First-principles data

[r²SCAN] palladium diffusion along the CSL heterointerface of Ru(0001) and Ti-terminated TiN(111), 16:13 lattice match, 13.9° rotation, strains of 0.3% and 0.3% in TiN (remark: this method missed its lab check; an idealized interface): energy of substitutional Pd relative to the lowest-energy Pd configuration there = 0.00 eV, excess energy of the Pd_Ru–V_Ru defect complex over the most favorable Pd state there = 1.54 eV